{"compound": "SiGe9", "space_group": "Imm2", "method": "PBEsol", "remark": "doubtful: the gap is so narrow that the bands may be inverted", "mean electron mass [m_e]": 0.11}